| crystal | case | method | minimum C-Mo distance [Å] | net atomic charge of the C solute from Bader analysis [e] | solute-induced expansion normal to the boundary (relative to the clean boundary) [Å] |
|---|---|---|---|---|---|
| C-decorated Σ17 [001](530) symmetric tilt GB of bcc-Mo | interstitial solute, areal density 1.15 nm⁻² | DFT-r2SCAN | 2.15 | -1.48 | 0.03 |